formula	symmetry	system	theory	result
Be₃Bi₂P₄	P1	-	r²SCAN+rVV10	mass density 5.25 g/cc; E_hull (compound itself excluded from the hull) 55 meV per atom; E_coh per atom 3.67 eV/atom; DOS(E_F) 0.04 per eV per atom
ZnGa₂TiO₆	C2/m	spin-paired calculation	r²SCAN	formation energy from the elements -2.33 eV/atom
Co₆Ni₄Pd₃Cu₁₁	P2/m	-	r²SCAN	shear elastic modulus 67 GPa; E 180 GPa
tantalum monofluoride (TaF)	P-1	-	r²SCAN	mass density 10.66 g/cc; E_hull (compound itself excluded from the hull) 103 meV per atom; E_coh per atom 6.41 eV/atom; DOS(E_F) 0.45 per eV per atom